{"compound": "monoclinic Ca2Zn3In", "space_group": "Cm", "system": "(010) face, film 9.1 angstroms in thickness", "method": "PBEsol", "density of electronic states g(E) within roughly 0.2 eV on either side of the Fermi level [states/eV per atom]": 0.660}
{"compound": "Sc2RhZn", "space_group": "Fm-3m", "system": "(110) surface, 4.6 Å film", "method": "HSE06", "density of electronic states g(E) within roughly 0.2 eV on either side of the Fermi level [states/eV per atom]": 0.794}
{"compound": "monoclinic Zr4N5", "space_group": "C2/m", "system": "(001) face, film 20.4 angstroms in thickness", "method": "rMS-RPBEl", "density of electronic states g(E) within roughly 0.2 eV on either side of the Fermi level [states/eV per atom]": 0.195}
{"compound": "LiBi", "space_group": "P4/mmm", "system": "(110) surface, 21.3 Å film", "method": "optB86b-vdW", "density of electronic states g(E) within roughly 0.2 eV on either side of the Fermi level [states/eV per atom]": 0.286}